Computed values

HfO2 (amorphous, 6.7 surface OH per nm²), surface Hf atom (bonded to 6 O, and to N of the adsorbate; 3.0 Å below the adsorbate-free surface's top heavy atom) beside reacted Sn(NMe2)4 (turned into C8H25N4Sn (with H from the slab, on Hf and O)), 0.84 nm⁻² coverage | r2SCAN ΔSCF on r2SCAN+rVV10 geometries (remark: its lab check passed, but had no case like this; one small patch, and a learned potential made the glass; its calibration, in a metal, may not carry over; other products may be lower; less sure for a transition metal in a compound) | binding energy Eb of the hafnium 4f7/2 level with respect to the vacuum level of the surface without adsorbates (calibrated to one measured line): 20.92 eV